Relaxed structures from a DFT study of the aqueous equilibrium [Cu(C10H13N2O8)]⁻ ⇌ [Cu(C10H12N2O8)]²⁻ + H⁺; ligand, in any protonation state: ethylenediaminetetraacetate

They can include metastable forms and fragments. Learned potentials proposed many of the starting structures.

A dissolved species (10 C, 1 Cu, 13 H, 2 N and 8 O atoms, charge -1, doublet), relaxed in B3LYP-D4 in a continuum of water:
34
pbc="F F F"
Cu 0.026 1.139 0.057
O 0.685 2.562 1.249
C 1.511 2.161 2.152
O 2.016 2.902 3.007
C 1.925 0.687 2.092
N 0.91 -0.142 1.409
C -0.116 -0.673 2.337
C -1.578 -0.357 1.982
O -2.463 -1.02 2.546
O -1.789 0.601 1.161
C 1.486 -1.168 0.5
C 0.446 -1.641 -0.502
N -0.196 -0.489 -1.211
C -1.585 -0.856 -1.588
C -2.471 0.319 -2.006
O -3.032 1.027 -1.043
O -2.7 0.571 -3.178
C 0.575 -0.021 -2.388
C 0.345 1.472 -2.651
O 0.564 1.936 -3.777
O -0.033 2.17 -1.637
H 2.15 0.31 3.1
H 2.859 0.659 1.51
H -0.006 -1.762 2.445
H 0.043 -0.235 3.334
H 2.337 -0.705 -0.017
H 1.865 -2.033 1.071
H 0.903 -2.331 -1.228
H -0.348 -2.194 0.016
H -2.056 -1.347 -0.73
H -1.556 -1.564 -2.43
H 1.649 -0.137 -2.178
H 0.338 -0.616 -3.283
H -2.704 0.773 -0.121

A dissolved species (10 C, 1 Cu, 15 H, 2 N and 9 O atoms, charge -1, doublet), relaxed in B3LYP-D4 in a continuum of water:
37
pbc="F F F"
Cu -0.651 -0.284 0.742
O 0.536 1.415 1.721
C 1.791 1.17 1.749
O 2.675 1.985 2.063
C 2.19 -0.275 1.422
N 1.308 -0.891 0.41
C 1.35 -2.368 0.469
C 0.074 -3.066 -0.029
O 0.187 -4.259 -0.395
O -1.006 -2.409 0.018
C 1.64 -0.371 -0.954
C 0.413 -0.261 -1.847
N -0.642 0.543 -1.172
C -0.309 1.987 -1.264
C -1.257 2.922 -0.509
O -2.185 3.477 -1.079
O -1.018 3.155 0.764
C -2.014 0.267 -1.649
C -3.029 0.37 -0.505
O -2.556 0.252 0.686
O -4.231 0.519 -0.765
H 3.244 -0.315 1.105
H 2.097 -0.842 2.36
H 2.226 -2.753 -0.076
H 1.456 -2.668 1.522
H 2.106 0.615 -0.835
H 2.389 -1.022 -1.43
H -0.007 -1.249 -2.062
H 0.696 0.2 -2.807
H 0.709 2.141 -0.889
H -0.345 2.286 -2.323
H -2.06 -0.769 -2.012
H -2.301 0.929 -2.48
O -0.776 -1.06 2.702
H -0.285 2.563 1.16
H -0.838 -0.344 3.356
H -1.578 -1.593 2.832

A dissolved species (10 C, 1 Cu, 15 H, 2 N and 9 O atoms, charge -1, doublet), relaxed in B3LYP-D4 in a continuum of water:
37
pbc="F F F"
Cu 0.926 0.816 -0.046
O 3.061 0.891 -0.989
C 3.41 -0.271 -1.346
O 4.557 -0.604 -1.732
C 2.361 -1.393 -1.251
N 0.975 -0.893 -1.244
C 0.55 -0.442 -2.591
C -0.133 0.924 -2.609
O 0.019 1.666 -1.573
O -0.757 1.27 -3.625
C 0.032 -1.871 -0.654
C -1.278 -1.229 -0.228
N -1.112 -0.195 0.814
C -2.341 0.583 0.906
C -2.278 1.815 1.778
O -1.277 2.329 2.248
O -3.492 2.318 1.981
C -0.691 -0.764 2.099
C 0.819 -0.763 2.359
O 1.592 -0.114 1.572
O 1.227 -1.382 3.36
H 2.514 -2.116 -2.069
H 2.549 -1.918 -0.304
H 1.435 -0.34 -3.237
H -0.106 -1.188 -3.064
H 0.528 -2.346 0.201
H -0.186 -2.669 -1.384
H -1.769 -0.764 -1.095
H -1.953 -2.031 0.128
H -3.199 -0.023 1.258
H -2.614 0.946 -0.098
H -1.056 -1.799 2.221
H -1.124 -0.187 2.928
O 1.057 2.624 0.946
H 0.939 3.368 0.333
H 0.242 2.614 1.503
H -3.428 3.14 2.505

A dissolved species (10 C, 1 Cu, 15 H, 2 N and 9 O atoms, charge -1, doublet), relaxed in B3LYP-D4 in a continuum of water:
37
pbc="F F F"
Cu -0.629 -0.435 0.749
O 0.185 1.15 1.745
C 1.453 1.034 1.969
O 2.146 1.906 2.501
C 2.067 -0.313 1.577
N 1.328 -0.921 0.452
C 1.382 -2.397 0.413
C 0.068 -3.015 -0.072
O -0.978 -2.279 0.018
O 0.066 -4.189 -0.476
C 1.721 -0.294 -0.85
C 0.571 -0.149 -1.845
N -0.513 0.685 -1.296
C -0.178 2.11 -1.392
C -1.141 3.051 -0.67
O -1.868 3.816 -1.287
O -1.149 3.057 0.65
C -1.866 0.388 -1.766
C -2.916 0.413 -0.637
O -2.521 0.146 0.555
O -4.1 0.648 -0.932
H 1.978 -0.965 2.458
H 3.137 -0.194 1.347
H 2.22 -2.752 -0.207
H 1.537 -2.776 1.434
H 2.139 0.696 -0.628
H 2.53 -0.887 -1.304
H 0.156 -1.132 -2.102
H 0.981 0.281 -2.777
H 0.819 2.275 -0.962
H -0.157 2.431 -2.448
H -1.893 -0.636 -2.169
H -2.193 1.063 -2.575
O -0.94 -1.412 2.947
H -0.543 2.37 1.079
H -1.677 -2.04 2.919
H -1.221 -0.736 3.583

A dissolved species (10 C, 1 Cu, 13 H, 2 N and 8 O atoms, charge -1, doublet), relaxed in B3LYP-D4 in a continuum of water:
34
pbc="F F F"
Cu 1.183 0.129 -0.106
O 2.083 1.263 -1.508
C 1.243 1.797 -2.319
O 1.54 2.643 -3.178
C -0.228 1.379 -2.166
N -0.332 0.077 -1.478
C -0.09 -1.043 -2.421
C 0.751 -2.205 -1.872
O 1.535 -1.955 -0.911
O 0.641 -3.307 -2.457
C -1.569 -0.114 -0.671
C -1.299 -1.034 0.517
N -0.186 -0.49 1.343
C -0.628 0.589 2.247
C -0.427 1.991 1.718
O 0.324 2.287 0.809
O -1.136 2.881 2.401
C 0.616 -1.491 2.075
C 2.067 -1.007 2.234
O 2.487 -0.15 1.372
O 2.765 -1.479 3.144
H -0.714 2.151 -1.553
H -0.724 1.364 -3.148
H 0.477 -0.66 -3.282
H -1.049 -1.421 -2.806
H -2.373 -0.537 -1.293
H -1.906 0.871 -0.325
H -1.009 -2.034 0.174
H -2.215 -1.142 1.12
H -1.683 0.456 2.532
H -0.046 0.553 3.181
H 0.184 -1.73 3.059
H 0.654 -2.417 1.484
H -0.936 3.783 2.083

A dissolved species (10 C, 1 Cu, 15 H, 2 N and 9 O atoms, charge -1, doublet), relaxed in B3LYP-D4 in a continuum of water:
37
pbc="F F F"
Cu -0.901 0.416 0.467
O -0.879 -0.822 2.271
C -1.194 -2.025 2.009
O -1.264 -2.953 2.842
C -1.581 -2.339 0.556
N -0.977 -1.402 -0.417
C -1.849 -1.199 -1.591
C -2.998 -0.244 -1.245
O -2.809 0.526 -0.236
O -4.016 -0.237 -1.955
C 0.416 -1.792 -0.754
C 1.251 -0.573 -1.1
N 1.195 0.461 -0.019
C 2.068 0.039 1.103
C 2.1 0.884 2.387
O 2.943 0.504 3.232
O 1.327 1.876 2.544
C 1.652 1.754 -0.551
C 0.66 2.398 -1.489
O -0.476 2.006 -1.676
O 1.17 3.476 -2.078
H -2.677 -2.251 0.506
H -1.322 -3.377 0.299
H -1.27 -0.728 -2.398
H -2.238 -2.157 -1.969
H 0.835 -2.316 0.113
H 0.42 -2.502 -1.597
H 2.297 -0.873 -1.276
H 0.881 -0.117 -2.026
H 1.771 -0.97 1.412
H 3.109 -0.031 0.74
H 1.807 2.459 0.277
H 2.621 1.649 -1.071
O -0.918 2.188 1.388
H 0.497 3.893 -2.65
H -0.034 2.146 1.892
H -1.617 2.235 2.059

A dissolved species (10 C, 1 Cu, 13 H, 2 N and 8 O atoms, charge -1, doublet), relaxed in B3LYP-D4 in a continuum of water:
34
pbc="F F F"
Cu 0.714 -0.044 0.978
O 2.034 1.174 -0.728
C 1.299 2.01 -1.215
O 1.761 2.824 -2.16
C -0.136 2.242 -0.786
N -0.71 1.205 0.088
C -1.33 1.808 1.286
C -0.26 2.134 2.341
O 0.825 1.444 2.294
O -0.497 3.003 3.194
C -1.554 0.232 -0.659
C -0.67 -0.796 -1.357
N 0.206 -1.489 -0.372
C 1.508 -1.943 -0.903
C 2.574 -1.946 0.204
O 2.357 -1.188 1.218
O 3.594 -2.639 0.054
C -0.494 -2.59 0.336
C -1.202 -2.196 1.64
O -0.796 -1.156 2.235
O -2.096 -2.971 2.052
H -0.758 2.383 -1.685
H -0.128 3.212 -0.263
H -2.008 1.074 1.742
H -1.914 2.708 1.044
H -2.225 -0.256 0.059
H -2.182 0.75 -1.401
H -1.297 -1.525 -1.895
H -0.027 -0.306 -2.1
H 1.437 -2.938 -1.367
H 1.85 -1.234 -1.669
H -1.206 -3.08 -0.345
H 0.248 -3.347 0.628
H 1.084 3.443 -2.489

A dissolved species with 12 outer waters (10 C, 1 Cu, 37 H, 2 N and 20 O atoms, charge -1, doublet), relaxed in B3LYP-D4 in a continuum of water:
70
pbc="F F F"
Cu 0.418 0.298 0.205
O 1.755 0.743 -1.223
C 1.244 1.447 -2.167
O 1.91 1.952 -3.088
C -0.268 1.7 -2.097
N -0.927 0.643 -1.305
C -1.123 -0.584 -2.117
C -0.747 -1.898 -1.433
O -0.044 -1.846 -0.39
O -1.134 -2.957 -1.996
C -2.166 1.058 -0.589
C -2.343 0.239 0.687
N -1.145 0.388 1.561
C -1.158 1.651 2.327
C -0.393 2.792 1.686
O 0.46 2.62 0.823
O -0.704 3.96 2.187
C -0.846 -0.762 2.439
C 0.667 -0.878 2.662
O 1.434 -0.333 1.801
O 1.087 -1.523 3.648
H -0.403 2.667 -1.596
H -0.69 1.781 -3.11
H -0.486 -0.528 -3.012
H -2.163 -0.641 -2.471
H -3.047 0.932 -1.238
H -2.083 2.127 -0.355
H -2.46 -0.825 0.45
H -3.252 0.565 1.216
H -2.19 1.972 2.534
H -0.674 1.495 3.304
H -1.371 -0.697 3.403
H -1.163 -1.689 1.944
H -0.136 4.716 1.773
O -1.313 -4.583 2.807
H -1.088 -4.079 3.619
H -0.587 -4.379 2.175
O -0.595 -3.098 5.105
H -1.337 -2.559 5.419
H -0.006 -2.464 4.625
O 3.536 -1.469 -1.386
H 2.927 -0.71 -1.302
H 3.411 -2.012 -0.574
O -0.163 -5.422 -1.335
H 0.524 -5.629 -1.986
H -0.503 -4.528 -1.597
O 0.706 -4.049 0.933
H 0.529 -4.723 0.239
H 0.398 -3.216 0.489
O 3.726 -2.228 3.399
H 2.797 -1.915 3.537
H 4.264 -1.422 3.421
O 0.698 5.866 1.193
H 0.176 6.676 1.084
H 1.001 5.617 0.275
O -2.782 -3.022 -4.181
H -2.2 -2.966 -3.383
H -3.664 -3.206 -3.827
O 0.753 3.609 -4.902
H 1.162 2.953 -4.279
H 0.178 3.086 -5.48
O 3.355 -3.2 0.791
H 3.54 -2.835 1.686
H 2.439 -3.558 0.857
O 1.547 5.135 -1.256
H 0.784 5.121 -1.889
H 1.847 4.214 -1.208
O -0.515 5.159 -3.051
H -1.268 4.656 -2.707
H -0.137 4.592 -3.772

A dissolved species with 12 outer waters (10 C, 1 Cu, 37 H, 2 N and 20 O atoms, charge -1, doublet), relaxed in B3LYP-D4 in a continuum of water:
70
pbc="F F F"
Cu 0.033 -0.498 -0.595
O 0.632 0.344 -2.336
C -0.372 0.743 -3.009
O -0.286 1.543 -3.97
C -1.762 0.26 -2.58
N -1.657 -0.892 -1.661
C -1.484 -2.161 -2.407
C -0.491 -3.146 -1.788
O 0.396 -2.685 -1.021
O -0.596 -4.354 -2.132
C -2.734 -0.979 -0.631
C -2.209 -1.624 0.649
N -1.052 -0.844 1.165
C -1.466 0.397 1.856
C -1.114 1.68 1.134
O -0.651 1.692 -0.004
O -1.353 2.75 1.839
C -0.058 -1.597 1.958
C 1.347 -1.022 1.745
O 1.579 -0.426 0.641
O 2.214 -1.183 2.632
H -2.238 1.1 -2.055
H -2.374 0.028 -3.464
H -1.081 -1.935 -3.406
H -2.458 -2.65 -2.553
H -3.589 -1.553 -1.018
H -3.083 0.041 -0.422
H -1.874 -2.652 0.464
H -3.016 -1.67 1.398
H -2.555 0.403 2.02
H -1.004 0.45 2.852
H -0.306 -1.614 3.029
H -0.025 -2.635 1.599
H -0.976 3.614 1.4
O 1.632 5.24 2.864
H 1.279 5.123 3.759
H 2.006 4.359 2.623
O 2.033 -4.32 0.49
H 1.475 -3.677 -0.006
H 1.844 -5.154 0.014
O 1.403 -0.466 5.145
H 1.719 -0.836 4.286
H 2.173 -0.499 5.731
O 4.168 0.741 2.29
H 4.638 0.839 3.131
H 3.535 -0.005 2.433
O 2.349 2.778 1.899
H 3.059 2.097 1.984
H 2.159 2.881 0.943
O 1.021 -6.355 -1.22
H 0.46 -5.621 -1.58
H 1.609 -6.601 -1.949
O -2.477 2.394 -5.398
H -1.715 2.08 -4.854
H -3.073 2.816 -4.763
O 0.854 2.159 4.272
H 1.286 2.279 3.403
H 1.075 1.246 4.557
O -0.296 4.883 0.905
H 0.318 5.125 1.642
H 0.308 4.54 0.206
O -2.629 -5.335 -3.683
H -2.827 -6.198 -3.29
H -1.908 -4.963 -3.116
O 1.821 3.269 -3.445
H 1.095 2.657 -3.717
H 1.625 4.104 -3.897
O 1.385 3.381 -0.706
H 1.599 3.389 -1.669
H 0.662 2.725 -0.61

A dissolved species with 12 outer waters (10 C, 1 Cu, 39 H, 2 N and 21 O atoms, charge -1, doublet), relaxed in B3LYP-D4 in a continuum of water:
73
pbc="F F F"
Cu -0.437 -0.787 0.325
O 1.513 -0.359 -0.432
C 2.246 -1.349 -0.732
O 3.461 -1.248 -1.044
C 1.622 -2.748 -0.684
N 0.183 -2.71 -0.895
C -0.188 -2.4 -2.273
C -0.903 -1.066 -2.449
O -1.294 -0.435 -1.419
O -1.092 -0.648 -3.619
C -0.613 -3.763 -0.264
C -1.995 -3.26 0.159
N -1.921 -2.139 1.131
C -3.22 -1.446 1.217
C -3.183 -0.181 2.059
O -2.498 -0.053 3.061
O -3.998 0.76 1.618
C -1.409 -2.584 2.447
C -0.282 -1.706 2.968
O 0.35 -0.997 2.103
O 0.02 -1.737 4.174
H 2.151 -3.394 -1.408
H 1.831 -3.141 0.324
H 0.697 -2.393 -2.928
H -0.865 -3.171 -2.682
H -0.059 -4.136 0.607
H -0.762 -4.624 -0.942
H -2.549 -2.902 -0.72
H -2.57 -4.097 0.591
H -3.989 -2.108 1.662
H -3.548 -1.188 0.204
H -0.987 -3.596 2.357
H -2.212 -2.641 3.194
O -1.057 1.273 0.712
H -0.916 1.925 -0.008
H -0.879 1.727 1.564
H -3.832 1.615 2.138
O -3.321 2.975 2.874
H -3.513 3.777 2.365
H -2.337 2.929 2.929
O 4.571 0.544 0.718
H 4.467 1.438 0.359
H 4.213 -0.049 0.013
O 2.624 0.522 2.713
H 3.318 0.436 2.018
H 1.876 -0.053 2.436
O 1.951 2.288 -0.837
H 1.06 2.573 -1.143
H 1.834 1.329 -0.622
O -1.83 1.969 -3.682
H -1.616 0.999 -3.666
H -2.794 2.014 -3.593
O 0.704 0.895 4.863
H 1.552 0.98 4.391
H 0.454 -0.042 4.695
O 1.389 0.254 -4.773
H 0.579 -0.086 -4.342
H 2.035 0.438 -4.049
O -0.556 2.648 3.071
H 0.27 2.979 2.641
H -0.23 2.003 3.743
O 3.33 0.932 -2.913
H 3.504 0.165 -2.328
H 2.896 1.574 -2.31
O -0.656 2.971 -1.448
H -0.893 3.907 -1.383
H -1.098 2.632 -2.272
O 1.899 3.08 1.879
H 1.891 2.918 0.908
H 2.174 2.205 2.243
O 0.835 2.755 -5.788
H 1.568 2.955 -6.388
H 1.038 1.853 -5.437

A dissolved species with 12 outer waters (10 C, 1 Cu, 39 H, 2 N and 21 O atoms, charge -1, doublet), relaxed in B3LYP-D4 in a continuum of water:
73
pbc="F F F"
Cu 0.207 -0.362 -0.24
O 2.077 -0.251 -1.65
C 2.408 -1.419 -1.98
O 3.534 -1.746 -2.449
C 1.399 -2.541 -1.741
N 0.039 -2.046 -1.464
C -0.64 -1.585 -2.702
C -1.166 -0.157 -2.649
O -0.882 0.549 -1.614
O -1.826 0.266 -3.613
C -0.76 -3.044 -0.71
C -1.962 -2.422 -0.019
N -1.609 -1.385 0.975
C -2.826 -0.657 1.324
C -2.656 0.607 2.138
O -1.589 1.163 2.385
O -3.809 1.079 2.55
C -0.934 -1.946 2.151
C 0.593 -1.991 2.084
O 1.201 -1.351 1.158
O 1.196 -2.63 2.97
H 1.402 -3.236 -2.597
H 1.759 -3.099 -0.865
H 0.061 -1.628 -3.548
H -1.477 -2.252 -2.956
H -0.097 -3.526 0.019
H -1.115 -3.833 -1.393
H -2.621 -1.959 -0.766
H -2.54 -3.235 0.461
H -3.552 -1.297 1.862
H -3.328 -0.339 0.398
H -1.294 -2.966 2.378
H -1.158 -1.335 3.036
O 0.474 1.383 0.785
H 0.343 2.135 0.168
H -0.282 1.384 1.427
H -3.702 2.021 2.949
O 3.128 1.984 1.476
H 2.165 1.822 1.389
H 3.498 1.072 1.545
O -3.026 2.727 -3.458
H -2.582 1.847 -3.559
H -3.866 2.642 -3.933
O 3.13 2.22 -1.354
H 2.876 1.284 -1.542
H 3.234 2.232 -0.375
O -0.102 -3.959 4.991
H -1.052 -3.85 4.833
H 0.327 -3.472 4.245
O 5.325 -0.308 -0.964
H 4.738 -0.791 -1.597
H 5.124 0.628 -1.123
O 0.015 4.936 0.559
H 0.579 4.63 1.286
H 0.186 4.301 -0.173
O 3.919 -0.683 1.445
H 4.375 -0.636 0.573
H 3.008 -1.005 1.269
O 0.497 3.087 -1.457
H -0.023 2.33 -1.791
H 1.447 2.813 -1.517
O -2.996 2.224 -0.719
H -2.233 1.622 -0.832
H -3.155 2.528 -1.641
O -2.671 4.351 0.976
H -1.718 4.591 0.903
H -2.776 3.577 0.367
O 4.271 -4.367 -2.732
H 3.999 -3.422 -2.627
H 5.228 -4.365 -2.586
O -3.601 3.519 3.336
H -2.932 3.647 4.026
H -3.199 3.895 2.499

A dissolved species with 12 outer waters (10 C, 1 Cu, 38 H, 2 N and 21 O atoms, charge -2, doublet), relaxed in B3LYP-D4 in a continuum of water:
72
pbc="F F F"
Cu -0.21 0.355 0.114
O 2.589 0.755 -1.361
C 3.084 -0.199 -0.73
O 3.907 -1.048 -1.211
C 2.725 -0.431 0.737
N 1.685 0.445 1.296
C 2.065 1.872 1.292
C 1.145 2.763 0.471
O 0.022 2.278 0.078
O 1.493 3.937 0.244
C 1.318 -0.028 2.65
C -0.032 0.502 3.111
N -1.113 0.088 2.206
C -2.308 0.922 2.295
C -3.091 0.977 0.984
O -2.511 0.599 -0.067
O -4.264 1.443 1.022
C -1.407 -1.349 2.271
C -0.737 -2.175 1.175
O -0.282 -1.573 0.15
O -0.686 -3.421 1.29
H 2.384 -1.47 0.827
H 3.659 -0.35 1.325
H 3.09 2.007 0.924
H 2.049 2.275 2.318
H 2.089 0.271 3.381
H 1.309 -1.126 2.635
H -0.018 1.6 3.141
H -0.214 0.145 4.142
H -2.007 1.958 2.514
H -2.986 0.606 3.107
H -1.137 -1.774 3.252
H -2.488 -1.517 2.146
O -0.293 0.227 -2.07
H -1.234 0.178 -2.362
H 0.077 1.021 -2.536
O -3.014 0.116 -2.62
H -3.331 0.9 -3.092
H -3.043 0.365 -1.661
O 0.239 4.743 -2.109
H 0.747 4.549 -1.286
H -0.689 4.615 -1.808
O 0.703 -2.267 -2.923
H 0.401 -1.384 -2.615
H 1.623 -2.127 -3.25
O -2.04 4.018 -0.702
H -2.884 3.581 -0.953
H -1.434 3.309 -0.399
O -5.315 2.58 3.269
H -4.899 2.159 2.475
H -4.567 2.908 3.789
O 0.942 -4.208 -0.946
H 0.796 -3.497 -1.617
H 0.372 -3.961 -0.186
O 4.256 -4.524 -3.144
H 4.103 -4.303 -2.188
H 5.215 -4.638 -3.227
O -4.541 2.867 -1.289
H -4.562 2.312 -0.469
H -5.227 3.539 -1.155
O -1.564 -4.745 3.525
H -1.244 -4.241 2.738
H -0.769 -4.899 4.056
O 3.645 -3.724 -0.603
H 2.672 -3.892 -0.642
H 3.739 -2.749 -0.74
O 3.346 -1.916 -3.729
H 3.609 -1.506 -2.866
H 3.697 -2.832 -3.664
O 0.652 2.38 -3.443
H 0.498 3.249 -2.99
H 0.197 2.457 -4.294

A dissolved species with 12 outer waters (10 C, 1 Cu, 38 H, 2 N and 21 O atoms, charge -2, doublet), relaxed in B3LYP-D4 in a continuum of water:
72
pbc="F F F"
Cu -0.295 -0.028 0.448
O 1.559 -0.518 -0.888
C 2.447 -1.226 -0.335
O 3.367 -1.831 -0.944
C 2.36 -1.4 1.182
N 1.546 -0.366 1.81
C 2.205 0.945 1.82
C 1.467 2.05 1.071
O 0.3 1.814 0.605
O 2.026 3.161 0.944
C 0.963 -0.755 3.098
C -0.267 0.08 3.419
N -1.338 -0.044 2.401
C -2.287 1.067 2.577
C -3.336 1.245 1.483
O -3.305 0.504 0.466
O -4.168 2.176 1.671
C -1.997 -1.364 2.459
C -1.602 -2.327 1.345
O -0.884 -1.878 0.379
O -2.012 -3.498 1.41
H 1.892 -2.381 1.356
H 3.382 -1.447 1.6
H 3.211 0.877 1.381
H 2.352 1.307 2.852
H 1.688 -0.637 3.924
H 0.702 -1.821 3.047
H 0.011 1.141 3.484
H -0.655 -0.213 4.41
H -1.714 2.004 2.612
H -2.81 0.979 3.547
H -1.801 -1.86 3.423
H -3.087 -1.249 2.385
O -1.04 0.407 -1.6
H -1.796 1.032 -1.674
H -0.295 0.837 -2.085
O -3.923 3.974 3.685
H -3.984 4.834 3.243
H -3.994 3.309 2.95
O 3.329 -5.046 -4.224
H 3.512 -5.637 -3.479
H 2.9 -4.253 -3.815
O 1.27 1.342 -2.797
H 1.377 2.256 -2.442
H 1.617 0.727 -2.109
O 1.08 -0.746 -4.732
H 1.534 -1.452 -4.212
H 1.196 0.065 -4.197
O -3.256 2.049 -1.679
H -3.893 1.905 -2.394
H -3.537 1.472 -0.919
O -0.328 -3.273 -2.003
H -0.436 -2.804 -1.145
H -0.803 -2.691 -2.647
O -1.266 3.767 -0.605
H -0.77 3.072 -0.118
H -1.985 3.281 -1.056
O 4.598 3.57 1.831
H 4.748 4.521 1.721
H 3.672 3.425 1.52
O 2.133 -2.81 -3.181
H 2.676 -2.415 -2.452
H 1.279 -3.034 -2.735
O -1.446 -1.404 -3.695
H -0.616 -1.187 -4.182
H -1.43 -0.766 -2.945
O 1.338 3.912 -1.718
H 1.691 3.752 -0.816
H 0.373 3.983 -1.551
O -1.994 -5.192 -0.799
H -1.429 -4.657 -1.396
H -2.019 -4.632 0.01
